Formula, Space group, Theory, Result, experiment
monoclinic LiMnF₄, "P2₁/c, #14", HSE06+D3, calculated band gap 4.40 eV, -
orthorhombic CsKPtP₂, "Cmcm, #63", HSE06, calculated least direct gap 1.85 eV, -
alpha-aluminium orthophosphate, -, HSE06, calculated band gap 7.62 eV, AlPO4 (phase not stated): optical gap 8.1 eV
cubic lutetium oxide fluoride, "F4̄3m, #216", HSE06, calculated band gap 7.21 eV, -
hexagonal Lu₅Ir₃, "P6₃/mcm, #193", r²SCAN, calculated band gap 0.00 eV, -
orthorhombic CoBeB, "Pnma, #62", PBE, magnetic moment 0.00 μB per atom, -
RbGaSn2S6, P1, HSE06, calculated least direct gap 3.09 eV, -
rhombohedral Ga₂SeS₂, "R3m, #160", r²SCAN+rVV10, density 4.43 g/cm³; energy above competing phases 67 meV/atom; cohesive energy 3.69 eV/atom, -
orthorhombic SrSn₂Cl₆, "Amm2, #38", r²SCAN+rVV10, volume 25.8 Å³ per atom, -
cubic perovskite LiEuH₃, -, PBEsol, "energy to lift an f electron into the empty bands, in the Hubbard-I limit 1.5 eV", -
tetragonal MnFeNi₂Sb₂, "P4̄m2, #115", r²SCAN, largest atomic moment 4.03 μB; magnetisation 0.98 T; size of the spin polarisation at Fermi level 24 %; lead of parallel spins over the best other order 23 meV per magnetic atom, -
hexagonal Cs₂SrScBr₆, "P6̄m2, #187", r²SCAN+rVV10, density 4.03 g/cm³; energy above competing phases 42 meV/atom; cohesive energy 3.74 eV/atom, -